First-principles data

* fluorine incorporated in place of oxygen in an amorphous InGaZnO<sub>4</sub> network quenched at 3 kelvin per picosecond, parent site O, CN = 3: Ga (1.84 Å), In (2.06 Å), In (2.12 Å): DD-PBE0 (remark: a learned potential made the glass; not checked against measurements; one site in one model) Fermi level, counted upwards from the conduction band minimum, at which the ion takes two electrons and parts into a neutral O vacancy and a distant ion (charge +1) 0.26 eV
* one F atom replacing one O atom in amorphous Ga-Zn oxide (Ga:Zn atomic ratio 1:2), O site, d(O–Zn) = 1.95, 1.97, 2.00, 2.02 Å in the pristine structure: hybrid DFT (HSE06) (remark: a learned potential made the glass; not checked against measurements; one site in one model; includes a lasting rearrangement of the glass) Fermi level, counted upwards from the conduction band minimum, at which the ion takes two electrons and parts into a neutral O vacancy and a distant ion (charge +1) 0.85 eV